{"formula": "an interstitial O2 molecule in amorphous InGaZnO4 of low density (5.24 g/cm³)", "case": "at a site beside a void where it rests at charge 0 as a triplet O2 molecule, with O bonded to no metal, and O bonded to no metal, Fermi level at the conduction band minimum, against O2 gas", "xc": "HISS", "remark": "a learned potential made the glass; not checked against measurements, and a related check on crystals missed; without dispersion; one site in one model; includes a lasting rearrangement of the glass", "formation energy of the defect in the -1 charge state [eV]": -0.84, "formation energy of the defect in the -2 charge state [eV]": -2.20}
{"formula": "Ru(PhEt) adsorbed on Ru(10-15)", "case": "PhEt: ethylbenzene", "xc": "r2SCAN+rVV10//rev-vdW-DF2", "remark": "the same calculation in rev-vdW-DF2 missed its lab check", "formation energy relative to Ru(s), CH₄(g) and H₂(g) [eV]": 5.56}
{"formula": "CCH2CHC adsorbed on Ir(111)", "xc": "r2SCAN+rVV10//rev-vdW-DF2", "remark": "the same calculation in rev-vdW-DF2 missed its lab check", "formation energy relative to CH₄(g) and H₂(g) [eV]": 3.69}
{"formula": "Mo(C6H6) adsorbed on Si-terminated Mo3Si(110)", "xc": "r2SCAN+rVV10//rev-vdW-DF2", "remark": "the same calculation in rev-vdW-DF2 missed its lab check", "formation energy relative to Mo(s), CH₄(g) and H₂(g) [eV]": 6.00}
{"formula": "CHCCHCCH on Mo(110)", "xc": "rev-vdW-DF2", "remark": "this method missed its lab check", "formation energy relative to CH₄(g) and H₂(g) [eV]": 3.38}
{"formula": "missing O atom near the interface of amorphous Al₂O₃ with amorphous InGaZn₄O₇", "case": "5.2 Å into the amorphous Al2O3 from interface 1, at a site bonded to 3 Al, Fermi level at the VBM of amorphous InGaZn4O7, against O2 molecules", "xc": "hybrid DFT (HSE06)", "remark": "one site in one model; a nearby site is lower; a lower state of another sort isn't counted; includes a wider rearrangement of the stack; not converged with the cell's size; a lower structure may be missing; not checked against measurements", "formation energy, charge state +2 [eV]": -1.35}
{"formula": "peroxide defect formed by hole self-trapping (charge state +2) in a-Ga₂O₃", "case": "on atoms within a few Å of an O site at the top of the valence band, originally bonded to Ga at 1.87 Å, Ga at 1.98 Å, Ga at 2.07 Å, Fermi level at the conduction band minimum, against the perfect film", "xc": "hybrid DFT (HSE06)", "remark": "a learned potential made the glass; not checked against measurements, and a related check on crystals missed; one site in one model", "formation energy of the defect in the +2 charge state [eV]": 4.39}
{"formula": "N-precovered Rh(111) (4.0 N per nm²) with adsorbed CH", "case": "1.01 nm² cell", "xc": "rev-vdW-DF2", "remark": "this method missed its lab check on clean surfaces", "formation energy relative to CH₄(g) and H₂(g) [eV]": 0.89, "change in adsorption energy relative to the clean surface (positive = weaker binding) [eV]": 0.30}
{"formula": "substitutional Cl on the O site in amorphous Ga-Zn-O (Ga:Zn = 2:1)", "case": "at an O site originally bonded to Ga at 1.84 Å, Ga at 1.86 Å, Ga at 1.87 Å, Fermi level at the conduction band minimum, against ½Cl2 and ½O2", "xc": "HISS", "remark": "a learned potential made the glass; not checked against measurements; one site in one model; the ion has left its site, so it's more like an interstitial near a neutral vacancy", "formation energy of the defect in the -1 charge state [eV]": 2.55}
{"formula": "CHC adsorbate on Al-terminated γ-TiAl (110)", "xc": "RPBE//rev-vdW-DF2", "remark": "the same calculation in rev-vdW-DF2 missed its lab check", "formation energy relative to CH₄(g) and H₂(g) [eV]": 2.82}
{"formula": "substitutional N on the O site in amorphous In-Ga-O (In:Ga = 2:1)", "case": "at an O site originally bonded to Ga at 1.87 Å, Ga at 1.92 Å, In at 2.24 Å, Fermi level at the conduction band minimum, against ½N2 and ½O2", "xc": "HISS", "remark": "a learned potential made the glass; not checked against measurements, and a related check on crystals missed; a single hole may be bound too weakly; one site in one model; may include the glass's own relaxation", "formation energy of the defect in the 0 charge state [eV]": 4.96}